DFT results

Compound	System	Functional	H–Si bond length to the surface before the recoil [Å]	QTAIM charge of the kicked H atom prior to the kick [e]
(2×1)-reconstructed Si(100) surface with one H per dimer atom, to which 5.1 HF per nm² are then added	recoil ejection of H from the surface, kick along the outward normal to the H atom, which has 1 H-Si bond to the surface and is outermost, 1.18 nm² cell at 0 K	r2SCAN	1.48	-0.60